First-principles data

With DFT (r2SCAN), we obtain for Hf atom migration along the coincidence-matched Cu(111)/TiN(111) heterointerface with N-terminated TiN (4:3 surface unit cells, twist angle 30°, in-plane strain in TiN of -2.4% and -2.4%) (remark: this method missed its lab check; an idealized interface) a relative stability of substitutional Hf (energy above the lowest-energy Hf state there) of 0.14 eV, an energy of the Hf_Cu–V_Cu pair relative to the most stable Hf state there of 0.00 eV and a relative stability of the Hf interstitial/interstitialcy (energy above the lowest-energy Hf state there) of 2.83 eV.